First-principles data

- transition state of the gas-phase silylation MoH2Cp2 + SiHCl3 → MoH(SiCl3)Cp2 + H2, singlet-state reaction: ωB97X-D3(BJ) r(Mo–H) for the bond being broken 2.43 Å, Mayer bond order of the breaking Mo–H bond 0.12, r(H–Si) for the bond being broken 2.74 Å, Mayer bond order of the breaking H–Si bond 0.00, r_Mo–Si (forming bond) 2.44 Å, Mayer bond order of the developing molybdenum–silicon bond 0.94